1. reaction 3 Al(CH3)3(g) + 1/2 [RhCl3]2(g) + 3/2 H2(g) → Rh(s) + 3 Al(CH3)2Cl(g) + 3 CH4(g): ωB97M(2) with measured sublimation enthalpies (remark: the same calculation in ωB97M-V missed its lab check) reaction enthalpy at 298 K -7.68 eV
2. reaction Ru(cymene)(tmm)(g) + 14 NH3(g) → Ru(s) + 14 HCN(g) + 24 H2(g), cymene: p-cymene, tmm: trimethylenemethane: ωB97M-V with measured sublimation enthalpies (remark: this method missed its lab check) reaction enthalpy at 298 K 25.56 eV
3. reaction of MoF5 vapor with 5 equiv of SiH(CH3)3 gas yielding solid molybdenum, 5 equiv of SiF(CH3)3 gas and 5/2 equiv of H2 gas: CCSD(T) with measured sublimation enthalpies reaction enthalpy at 298 K -8.36 eV
4. reaction IrCp(CO)2(g) + 1/2 chd(g) → Ir(s) + 1/2 C6H6(g) + CpH(g) + 2 CO(g), chd: 1,3-cyclohexadiene: CCSD(T) with measured sublimation enthalpies reaction enthalpy at 298 K 0.85 eV
5. deposition reaction Ti(C6H6)2 + Si2H6 → TiSi2 + 2 C6H6 + 3 H2 (solid TiSi2, all other species gaseous): ωB97M-V with measured sublimation enthalpies and rev-vdW-DF2's formation energy of the solid (remark: this method missed its lab check) reaction enthalpy at 298 K -3.00 eV
6. reaction Pt(PF3)4(g) + SiH3CH3(g) → PtSi(s) + 4 PF3(g) + H2(g) + CH4(g): ωB97M-V with measured sublimation enthalpies and rev-vdW-DF2's formation energy of the solid (remark: this method missed its lab check) reaction enthalpy at 298 K -0.24 eV
7. the reaction Ru(dmbd)(CO)3(g) + 6 Al(C2H5)3(g) → RuAl6(s) + dmbd(g) + 9 C2H4(g) + 9 C2H6(g) + 3 CO(g), dmbd: 2,3-dimethylbutadiene: CCSD(T) with measured sublimation enthalpies and rev-vdW-DF2's formation energy of the solid reaction enthalpy at 298 K 0.43 eV
8. the reaction Nb(N(CH3)2)5(g) + 2 SiH3N(CH3)2(g) → NbSi2(s) + 7 CH3NCH2(g) + 13/2 H2(g): CCSD(T) with measured sublimation enthalpies and rev-vdW-DF2's formation energy of the solid reaction enthalpy at 298 K 5.99 eV
9. reaction [Al(N(CH3)2)3]2(g) + 1/2 [RhCl3]2(g) → RhAl(s) + AlCl3(g) + 6 CH3NCH2(g) + 3 H2(g): ωB97M(2) with measured sublimation enthalpies and rev-vdW-DF2's formation energy of the solid (remark: the same calculation in ωB97M-V missed its lab check) reaction enthalpy at 298 K 2.96 eV